- Tl3BS3 (P21/m), temperature: 300: Boltzmann equation in PBEsol average fractional linewidth Γ/ω at T = 300 K from the phonon BTE with PBEsol force constants 16.30 %
- MgHg2Se3 (Imm2), temperature: 300: Boltzmann equation in PBEsol average fractional linewidth Γ/ω at T = 300 K from the phonon BTE with PBEsol force constants 5.20 %, κC/(κP + κC) at T = 300 K (PBEsol phonon BTE) 8.09 %
- BiZrRuO6 (P312), temperature: 300: Boltzmann equation in PBEsol average fractional linewidth Γ/ω at T = 300 K from the phonon BTE with PBEsol force constants 2.35 %, κC/(κP + κC) at T = 300 K (PBEsol phonon BTE) 9.39 %